Simulation summary

IrTe$_{6}$Cl$_{3}$ (#167)
functional: r2SCAN+rVV10
density: 6.053 g/cm³
mean distance to the nearest neighbour: 2.714 Å
lattice constant a: 14.41 Å
lattice constant c: 9.734 Å
mean distance from the Cl site to its 2 nearest neighbours: 2.810 Å

Zn2AlNSe2 (Cmc21, #36)
functional: PBEsol
volume: 17.7 Å³/atom

Au$_{5}$Li (#189)
functional: PET-OMat-S (machine-learned potential)
lowest optical phonon at the zone centre (negative if imaginary): 44.77 cm⁻¹

Pd$_{3}$InSn$_{2}$ (#187)
functional: r²SCAN
formation energy: -0.44 eV/atom

CdGeCl6 (R-3)
functional: r²SCAN
elastic constant C33: 70.64 GPa
elastic constant C44: 19.98 GPa
Poisson's ratio (Hill average): 0.269
longitudinal speed of sound in a polycrystal: 3.931 km/s
transverse speed of sound in a polycrystal: 2.211 km/s
elastic Debye temperature: 256.6 K

CrFeIr$_{2}$ (#47)
functional: LDA
magnetic moment: 0.42 μB/atom

Ir$_{4}$Cu$_{3}$Al (#139)
functional: OFR2
volume: 12.9 Å³/atom

SnBiTe$_{3}$ (#148)
functional: MACE-MPA-0 (machine-learned potential)
remark: doubtful: it includes the strain energy of another functional's geometry
formation energy: -0.21 eV/atom

MgGeAs2 (I-42d), at 0.5 GPa
functional: LDA
volume: 24.2 Å³/atom

Hg$_{3}$SnPb$_{2}$As$_{3}$Sb$_{3}$ (#8)
functional: PBEsol
lowest optical phonon at the zone centre (negative if imaginary): 26.34 cm⁻¹

Y$_{4}$CdAuZn$_{2}$ (#25), +0.75% biaxial strain in the (100) plane
functional: vdW-DF-cx
density of states within about 0.2 eV of the Fermi level: 0.905 states/eV per atom

Pb$_{4}$CdS$_{4}$Te (#87), +1% uniaxial strain along [100]
functional: HSE06
volume: 27.3 Å³/atom

Ti2Cl3Br3 (Amm2)
functional: rev-vdW-DF2
volume: 25.9 Å³/atom

Au2SO3 (P21/c)
functional: r²SCAN
calculated band gap: 1.70 eV

Ti$_{4}$AlC$_{2}$O (#187), on the lattice of Ti4GaC2O
functional: HSE06
elastic constant C33: 394.0 GPa
elastic constant C44: 136.2 GPa
Poisson's ratio (Hill average): 0.192
longitudinal speed of sound in a polycrystal: 9.235 km/s
transverse speed of sound in a polycrystal: 5.703 km/s
elastic Debye temperature: 827.3 K

AlCl3 (R-3, rhombohedral)
functional: rev-vdW-DF2
density: 2.516 g/cm³
mean distance to the nearest neighbour: 2.332 Å
lattice constant a: 5.932 Å
lattice constant c: 17.33 Å
mean distance from the Al site to its 6 nearest neighbours: 2.332 Å
experimental value: AlCl3 (D015, C2/m): density = 2.44 g/cm³